Simulation summary

Task: estimate the r2SCAN (VASP, relaxed) result for Ga substituting for Ge in plane 5 (site 3, 3 Ge and 1 Si neighbors) at the a-Ti0.50(Si,Ge)0.50/Si0.5Ge0.5 interface, sample 9.
Answer: bulk-to-site segregation energy -0.299 eV, shift in the Schottky barrier for electrons 0.991 eV and volume increase due to the dopant -3.33 Å3

Task: estimate the PET-MAD (a learned potential) result for Si hopping along Si⁰-C(for Si²⁺)-O at a Si(001)/SiO2 interface, model B (entry 12: Si-Si 2.34 Å, Si-O-Si 138°) at +1.0% strain.
Answer: E_form vs. the atom in crystalline Si 3.57 eV and energy change ΔE of the diffusion jump -3.36 eV

Q: What does PET-MAD (a learned potential) give for the O–Si⁴⁺–O hop of B around site 14 (∠Si–O–Si = 120° and 162°) in a-SiO2 with one VO at strain ε = +5.0%?
A: The energy change ΔE of the diffusion jump is -1.44 eV and the E_mig is 0.705 eV.

Task: estimate the BEEF-vdW (Quantum ESPRESSO, free layers: 2, k points: 12, layers: 4) result for chemisorbed oxygen on Ir(111) with +1% lattice strain.
Answer: E_ads(O) at 1/4 ML -1.60 eV and perpendicular O vibrational frequency at 1/4 ML 450 cm^-1

Q: What does PET-MAD (a learned potential) give for Si diffusion at the SiO2/Si(001) interface via the O–Si⁴⁺–O path (model A, hop around site 30, ∠Si–O–Si = 161° and 154°)?
A: The E_form vs. the atom in crystalline Si is 4.35 eV and the energy change ΔE of the diffusion jump is -0.193 eV.

Task: estimate the PET-MAD (a learned potential, unrelaxed) result for P for Si in plane 2 (site 1, with 4 Si as neighbours) at a contact of amorphous Ti0.33Si0.67 on Si, sample 1.
Answer: bulk-to-site segregation energy -0.233 eV

Task: estimate the r2SCAN (our DFT code, on a learned potential's structure) result for a (11-23) GB in Ru interstitially doped with S at positions 2 and 3.
Answer: specific resistance 0.8156 fΩ m²

Task: estimate the r2SCAN (VASP, relaxed) result for the B_Si defect coordinated to 1 Ge and 3 Si at site 1 in plane 5 of Si0.5Ge0.5/a-Ti0.33(Si,Ge)0.67 junction sample 4.
Answer: bulk-to-site segregation energy -0.284 eV, shift in the Schottky barrier for electrons 0.962 eV and volume increase due to the dopant -11.4 Å3

Task: estimate the a tunnelling model on r2SCAN (VASP, relaxed) result for a substitutional sulfur impurity at the amorphous-Ti0.50Ge0.50-on-Ge contact (sample 2, atomic plane 2, Ge site 3, first shell of 1 Ti and 4 Ge).
Answer: common logarithm of the specific contact resistance ρc in Ω·cm² -9.49

Q: What does PET-MAD (a learned potential) give for the Ru (20-21) GB containing a vacancy at its loose site?
A: The segregation energy normalized by the number of defects is -0.206 eV, the γGB is 2.19 J/m^2 and the excess volume is 0.643 angstrom.

Q: What does r2SCAN (our DFT code, unrelaxed) give for B for Si in plane 3 (site 1, with 4 Si as neighbours) at a contact of amorphous Ti0.50Si0.50 on Si, sample 20?
A: The bulk-to-site segregation energy is -0.295 eV and the shift in the Schottky barrier for electrons is 0.648 eV.

Task: estimate the r2SCAN (VASP, relaxed) result for In_Si at film site 8 (coordinated by 6 Ti and 2 Si) of the a-Ti0.50(Si,Ge)0.50/Si0.5Ge0.5 contact (sample 4).
Answer: bulk-to-site segregation energy 0.102 eV, shift in the Schottky barrier for electrons 0.022 eV and volume increase due to the dopant 7.59 Å3

Task: estimate the the mean of r2SCAN and BEEF-vdW result for oxygen on Mo(110), after 30 L of O2 at 300 K.
Answer: adsorption energy of the last O atoms added -3.22 eV and mean adsorption energy of oxygen -3.82 eV

Task: estimate the HSE06 with spin–orbit coupling result for P for Si in plane 3 (site 1, with 1 Ge and 3 Si as neighbours) at a contact of amorphous Ti0.50(Si,Ge)0.50 on Si0.5Ge0.5, wide sample 10.
Answer: bulk-to-site segregation energy -0.863 eV and shift in the Schottky barrier for electrons -0.346 eV

Q: What does r²SCAN give for the antimony impurity occupying silicon site 1 in plane 5, surrounded by 4 Si, at an amorphous Ti0.50Si0.50 contact on silicon (sample 14)?
A: The volume increase due to the dopant is 9.07 Å3, the energy remaining after the dopant is removed is -0.00015 eV and the absolute residual volume change after dopant removal is 0.16 Å3.

Task: estimate the PET-MAD (a learned potential) result for As hopping along Ge(for Si¹⁺)-O-Si⁴⁺ at a Si(111)/SiO2 interface, model A (across 17: Si-O-Si 139°) at +0.4% strain.
Answer: E_form vs. the atom in crystalline Si 4.00 eV and energy change ΔE of the diffusion jump 0.382 eV